Ca8Mg in I4/mmm, No. 139
functional: linear response in r2SCAN
electron-phonon coupling λ: 0.16

Sr2CeO4 in Pbam, No. 55
functional: r2SCAN meta-GGA
volume: 16.3 Å³/atom